Calculated properties

When BiAl4Se5 (Pmm2) is calculated with r2SCAN+rVV10 (remark: the crystal is unstable), the energy to give off solid Se is 1.62 eV per Se atom. We ran r²SCAN on Li1 Mo1 O6 Os1 (#150) and found that its magnetic moment is 0.00 μB/atom. When α-PdCl2 is calculated with HSE06+D3, the magnetic moment is 0.00 μB/atom. When La2 O5 Pt2 (#84) is calculated with HSE06, the theoretical band gap is 3.33 eV. We ran DD-r2SCANH with spin-orbit coupling on Lu1 N3 Zn3 (#194) and found that its excess of the least direct gap over the band gap by DD-r2SCANH is 0.00 eV. When K1 S2 Ti1 (#166) is calculated with r2SCAN+rVV10, the density is 3.04 g/cm³, the energy above competing phases is 20 meV/atom, the cohesive energy is 4.61 eV/atom and the states at Fermi level is 0.28 per eV per atom. We ran r²SCAN on ZrNi4In (F-43m) and found that its volume is 13.5 Å³/atom. When ReCl4 (I4/mmm) is calculated with r2SCAN+rVV10, the theoretical band gap is 0.00 eV.